With r2SCAN+rVV10, we obtain for the (010) surface of CaSn2Se3 (C2/m) (d_slab = 12.7 Å) an electron affinity of 4.3 eV. Calculations on Ca2RuRhO6 (C2/m) with HSE06 (remark: doubtful: it includes the strain energy of another functional's geometry) yield an energy of formation of -1.8 eV/atom. Calculations on a neutral Ta-on-Ti antisite in TiTaMo4 (Cmmm) (36-atom cell, from the pure elements) with HSE06 (remark: doubtful: it includes the strain energy of another functional's geometry) yield a defect formation energy of -0.2 eV. Calculations on neutral H in an interstitial position in Ir2Rh9Pt (P4/mmm) (48-atom host supercell) with r2SCAN+SOC (remark: doubtful: the result may have an error that comes from the set-up or the analysis) yield a density of states within about 0.4 eV of the Fermi level of 1.230 states/eV per atom.